a-InGaZnO4 at a low density of 5.24 g/cm³, O atom (of those within 4 Å) whose 1s level changes most at an O vacancy (charge +2) | r2SCAN ΔSCF (remark: not checked against measurements; a learned potential made the glass; without the cell's charged background, about 0.2 eV higher per unit of positive charge; some sites aren't minima in HSE06; most sites include a lasting rearrangement of the glass) | average O 1s BE shift for the 3 sites with 2 In and 2 Zn nearest neighbors (vs. the O mean in the defect-free film) 0.03 eV | mean shift in O 1s core-electron binding energy (ΔCEBE) across the 5 sites whose first coordination shell is 1 In, 1 Ga and 1 Zn, measured from the O average in the defect-free film 0.62 eV